Calculated properties

According to DFT-LDA, Hf3Co3Ni3In2Ga in Imm2, No. 44 (remark: doubtful: it includes the strain energy of another functional's geometry) has an energy of mixing from HfCoNiIn and HfCoNiGa in the F-43m structure of 11.89 meV/atom.